We ran r2SCAN on CoTaSi glass (atomic ratio Co:Ta:Si = 72:10:18) (remark: a learned potential made the glass) and found that its density is 9.409 g/cm³, its mean coordination is 12.4, its mean bond length is 2.547 Å and its formation energy is -0.0990 eV/atom. We ran r2SCAN on amorphous In76W14Zn10 oxide (remark: a learned potential made the glass) and found that its static dielectric constant is 18.5. When Si14.5Al9.9B8Ca5.7O61.8 glass is calculated with r²SCAN with HSE06's shift (remark: a learned potential made the glass), the computed Tauc gap is 6.87 eV and the refractive index at 633 nm is 1.551. We ran r²SCAN with HSE06's shift on amorphous Ge22As7Te71 (remark: a learned potential made the glass) and found that its refractive index at 1550 nm is 4.297. We ran r²SCAN with HSE06's shift on Si31.1B9.3O26.8N32.8 glass (remark: a learned potential made the glass) and found that its computed Tauc gap is 5.01 eV and its refractive index at 633 nm is 1.766. When amorphous Hf53Si40Zr7 oxide is calculated with r²SCAN with HSE06's shift (remark: a learned potential made the glass), the computed Tauc gap is 5.69 eV and the refractive index at 633 nm is 1.879. We ran r²SCAN+rVV10 on Zr21.2Al15.3O59.7N3.8 glass (remark: a learned potential made the glass) and found that its density is 4.704 g/cm³, its Young's modulus is 143 GPa, its mean coordination of the cations is 5.62, its mean bond length is 2.030 Å and its formation energy is -3.34 eV/atom. When Al25.9Nb10.1O64 glass is calculated with r²SCAN+rVV10 (remark: a learned potential made the glass), the density is 3.798 g/cm³, the Young's modulus is 138 GPa, the mean coordination of the cations is 4.94, the mean bond length is 1.868 Å and the formation energy is -3.09 eV/atom. When amorphous Hf52Sc48 oxide is calculated with r²SCAN with HSE06's shift (remark: a learned potential made the glass), the computed Tauc gap is 5.40 eV and the refractive index at 633 nm is 2.105. When amorphous Ge22P15Se32S31 is calculated with r²SCAN with HSE06's shift (remark: a learned potential made the glass; this method failed a lab check: Tauc gap, between like materials), the computed Tauc gap is 1.87 eV. We ran r²SCAN+rVV10 on amorphous Hf64Al18Zr12Si6 oxide (remark: a learned potential made the glass) and found that its density is 7.737 g/cm³, its Young's modulus is 150 GPa, its mean coordination of the cations is 6.02, its mean bond length is 2.054 Å and its formation energy is -3.59 eV/atom. When Si20.8La6.9Zr5.8Al5O41.8N19.6 glass is calculated with r²SCAN with HSE06's shift (remark: a learned potential made the glass), the computed Tauc gap is 4.36 eV and the refractive index at 633 nm is 1.922. When Si37.1Al2.8O23.4N36.7 glass is calculated with r²SCAN+rVV10 (remark: a learned potential made the glass), the density is 2.873 g/cm³, the Young's modulus is 181 GPa, the mean coordination of the cations is 4.02, the mean bond length is 1.718 Å and the formation energy is -1.71 eV/atom. We ran r²SCAN with HSE06's shift on Al27.8Nb5.6Hf3.7O63 glass (remark: a learned potential made the glass) and found that its computed Tauc gap is 4.59 eV and its refractive index at 633 nm is 1.848. When a-Ta-Ti-O (cation ratio Ta:Ti = 73:27) is calculated with r²SCAN+rVV10 (remark: a learned potential made the glass), the density is 6.791 g/cm³, the Young's modulus is 98.9 GPa, the mean coordination of the cations is 5.60, the mean bond length is 1.949 Å and the formation energy is -3.09 eV/atom. We ran r²SCAN with HSE06's shift on amorphous Sb40S32Se28 (remark: a learned potential made the glass) and found that its refractive index at 1550 nm is 3.018. When Si20.6Mg19O60.3 glass is calculated with r²SCAN+rVV10 (remark: a learned potential made the glass), the density is 2.769 g/cm³, the Young's modulus is 97.3 GPa, the mean coordination of the cations is 4.42, the mean bond length is 1.838 Å and the formation energy is -2.99 eV/atom. We ran r²SCAN with HSE06's shift on GeAsTe glass (atomic ratio Ge:As:Te = 18:45:37) (remark: a learned potential made the glass) and found that its refractive index at 1550 nm is 4.260. When amorphous Hf45Al30Ta25 oxide is calculated with r²SCAN with HSE06's shift (remark: a learned potential made the glass), the computed Tauc gap is 5.06 eV and the refractive index at 633 nm is 2.001. When amorphous Si50Y40Ca10 oxide is calculated with r²SCAN+rVV10 (remark: a learned potential made the glass), the density is 3.679 g/cm³, the Young's modulus is 83.1 GPa, the mean coordination of the cations is 5.28, the mean bond length is 2.064 Å and the formation energy is -3.40 eV/atom. We ran r²SCAN with HSE06's shift on Al29.4Hf8.8O61.8 glass (remark: a learned potential made the glass) and found that its computed Tauc gap is 5.95 eV and its refractive index at 633 nm is 1.802. When Si29.1Ta3.6O67.3 glass is calculated with HSE06 (remark: a learned potential made the glass), the computed gap with tail states is 5.95 eV. We ran r²SCAN+rVV10 on Si14.2Ba11B10.2La3.9O60.6 glass (remark: a learned potential made the glass) and found that its density is 3.888 g/cm³, its Young's modulus is 54.1 GPa, its mean coordination of the cations is 5.16, its mean bond length is 2.216 Å and its formation energy is -3.09 eV/atom. When GeTeSe glass (atomic ratio Ge:Te:Se = 20:45:35) is calculated with r²SCAN with HSE06's shift (remark: a learned potential made the glass), the refractive index at 1550 nm is 3.344.